Simulation summary

Crystal & Symmetry & Functional & Speed of sound (shear waves, polycrystal) [km s⁻¹] & Debye temperature (elastic) [K] \\
\hline
zirconium tin oxide ZrSn3O8 & #71 & PET-OMAD-S (machine-learned potential) & 2.999 & 435.0 \\
intermetallic Ru3IrGa4 & #229 & GGA-PBEsol & 2.908 & 407.3 \\